Calculated properties

* Hf4InC2Sb, slab cut parallel to the (11-20) plane, about 8 Å thick (on the ordered crystal's own axes), with As for the outermost Sb: DFT-PBEsol work function Φ 3.72 eV
* Sc6IrCo5 in C2/m: BEEF-vdW (remark: doubtful) maximum site-projected spin moment 0.448 Bohr magnetons